Calculated properties

C8H6Te2 (P21/c) by HSE06+D3 → density 2.643 g/cm³, mean distance to the nearest neighbour 1.240 Å, lattice constant a 9.712 Å, lattice constant b 5.985 Å, lattice constant c 8.292 Å, β of the conventional cell 111.3 °
Hf2N2O (C2/m) by DFT-r2SCAN → density 11.36 g/cm³, mean distance to the nearest neighbour 2.114 Å, lattice constant a 13.59 Å, lattice constant b 3.239 Å, lattice constant c 8.124 Å, β of the conventional cell 100.4 °
Ga2Mg2Te2Se3 (P-3m1, trigonal) by r2SCAN+D3(BJ) → density 4.951 g/cm³, mean distance to the nearest neighbour 2.602 Å, lattice constant a 3.986 Å, lattice constant c 16.58 Å, mean distance from the Te site to its first shell of neighbours 2.512 Å
Na2K3Br5 (I4/mmm, tetragonal) by DFT-r2SCAN → density 2.878 g/cm³, mean distance to the nearest neighbour 3.117 Å, lattice constant a 4.526 Å, lattice constant c 31.70 Å, mean distance from the Na site to its 6 nearest neighbours 3.163 Å
Pd2Co2Si (Cmmm, orthorhombic) by DFT-r2SCAN → density 8.673 g/cm³, mean distance to the nearest neighbour 2.381 Å, lattice constant a 3.631 Å, lattice constant b 9.568 Å, lattice constant c 3.954 Å, mean distance from the Co site to its 11 nearest neighbours 2.639 Å
Al5LiIr6 (Cmmm, orthorhombic) by DFT-r2SCAN → density 13.61 g/cm³, mean distance to the nearest neighbour 2.559 Å, lattice constant a 4.203 Å, lattice constant b 12.61 Å, lattice constant c 5.968 Å, mean distance from the Li site to its 8 nearest neighbours 2.583 Å
In2Ag5 (P-1, triclinic) by DFT-PBEsol → density 10.11 g/cm³, mean distance to the nearest neighbour 2.870 Å, lattice constant a 5.038 Å, lattice constant b 5.086 Å, lattice constant c 5.168 Å, mean distance from the In site to its 12 nearest neighbours 2.958 Å
NaCl-type erbium phosphide, +3.6% biaxial strain in the (110) plane by DFT-PBEsol (remark: not the ground state) → density 7.333 g/cm³, mean distance to the nearest neighbour 2.795 Å, shortest distance from Er to its first shell of neighbours 2.795 Å, longest distance from Er to its first shell of neighbours 2.878 Å, strain normal to the (110) plane -2.407 % [experimental value: unstrained ErP (Fm-3m): density 7.472 g/cm³ (X-ray)]
GaPt2 (P6_3/mmc, hexagonal) by DFT-r2SCAN → density 16.96 g/cm³, mean distance to the nearest neighbour 2.592 Å, lattice constant a 4.305 Å, lattice constant c 5.609 Å, mean distance from the Ga site to its 11 nearest neighbours 2.745 Å
CuSrF4 (I4_1/a, tetragonal) by DFT-PBEsol → density 4.408 g/cm³, mean distance to the nearest neighbour 1.991 Å, lattice constant a 5.650 Å, lattice constant c 10.72 Å, mean distance from the Cu site to its 4 nearest neighbours 1.901 Å
InGaFe6 (P4/mmm, tetragonal) by DFT-r2SCAN → density 8.317 g/cm³, mean distance to the nearest neighbour 2.584 Å, lattice constant a 3.763 Å, lattice constant c 7.327 Å, mean distance from the In site to its 12 nearest neighbours 2.684 Å
cubic titania (Fm-3m, cubic) by DFT-r2SCAN → density 4.789 g/cm³, mean distance to the nearest neighbour 2.080 Å, lattice constant a 4.803 Å, shortest distance from Ti to another atom 2.080 Å [experimental value: TiO2 (rutile, P42/mnm): density 4.26 g/cm³ (white pigment)]
yttrium dodecaboride (Fm-3m, cubic) by DFT-r2SCAN → density 3.456 g/cm³, mean distance to the nearest neighbour 1.801 Å, lattice constant a 7.490 Å, mean distance from the Y site to its 24 nearest neighbours 2.784 Å [experimental value: density 3.444 g/cm³ (UB12 type), a = 7.501 Å (UB12 type)]
ZnHgMg2S4 (R3m, rhombohedral) by DFT-HSE06 → density 4.038 g/cm³, mean distance to the nearest neighbour 2.427 Å, lattice constant a 4.008 Å, lattice constant c 39.27 Å, mean distance from the Mg site to its 4 nearest neighbours 2.448 Å
Co3Mn2Si (P6_3/mmc, hexagonal) by DFT-r2SCAN → density 7.174 g/cm³, mean distance to the nearest neighbour 2.447 Å, lattice constant a 4.705 Å, lattice constant c 7.601 Å, mean distance from the Mn site to its 16 nearest neighbours 2.776 Å
GaPdBa (P2_1/c, monoclinic) by DFT-r2SCAN → density 6.336 g/cm³, mean distance to the nearest neighbour 2.676 Å, lattice constant a 6.747 Å, lattice constant b 6.956 Å, lattice constant c 8.210 Å, β of the conventional cell 121.5 °
delta-niobium mononitride by DFT-r2SCAN → density 8.274 g/cm³, mean distance to the nearest neighbour 2.206 Å, lattice constant a 4.411 Å, mean distance from the Nb site to its 6 nearest neighbours 2.206 Å [experimental value: density 8.4 g/cm³ (NaCl type), a = 4.42 Å (rock salt)]
niobium(V) oxybromide (Aem2, orthorhombic) by r2SCAN+D3(BJ) → density 3.587 g/cm³, mean distance to the nearest neighbour 2.183 Å, lattice constant a 8.264 Å, lattice constant b 13.95 Å, lattice constant c 5.601 Å, mean distance from the Nb site to its first shell of neighbours 1.774 Å
Al5Ga3N7Sb (P3m1, trigonal) by DFT-r2SCAN → density 4.576 g/cm³, mean distance to the nearest neighbour 1.951 Å, lattice constant a 3.131 Å, lattice constant c 24.10 Å, mean distance from the Sb site to its 4 nearest neighbours 3.024 Å
PdFe5Co2 (Imm2, orthorhombic) by DFT-PBEsol → density 8.997 g/cm³, mean distance to the nearest neighbour 2.477 Å, lattice constant a 2.539 Å, lattice constant b 16.69 Å, lattice constant c 4.388 Å, mean distance from the Co site to its 12 nearest neighbours 2.504 Å
HfCu6Sb (P4/mmm) by DFT-r2SCAN → density 9.958 g/cm³, mean distance to the nearest neighbour 2.661 Å, lattice constant a 4.071 Å, lattice constant c 6.858 Å, mean distance from the Cu site to its 12 nearest neighbours 2.734 Å
CaGeS2O8 (R-3m, rhombohedral) by DFT-HSE06 → density 3.383 g/cm³, mean distance to the nearest neighbour 1.612 Å, lattice constant a 5.520 Å, lattice constant c 17.01 Å, mean distance from the Ca site to its 14 nearest neighbours 2.976 Å
RuTi3Al4 (P4/mmm) by DFT-r2SCAN → density 4.763 g/cm³, mean distance to the nearest neighbour 2.749 Å, lattice constant a 3.964 Å, lattice constant c 7.821 Å, mean distance from the Ti site to its 8 nearest neighbours 2.791 Å
Pd2Co7La3 (R-3m, rhombohedral) by DFT-r2SCAN → density 8.687 g/cm³, mean distance to the nearest neighbour 2.640 Å, lattice constant a 5.032 Å, lattice constant c 27.25 Å, mean distance from the Co site to its first shell of neighbours 2.603 Å